Within SOGGA, an arsenic-for-nickel substitution (As_Ni) in Ti2Ni (Fd-3m) (substitution level 1/8) (remark: doubtful: it includes the strain energy of another functional's geometry) is found to have a substitution energy E_sub of -1.33 eV.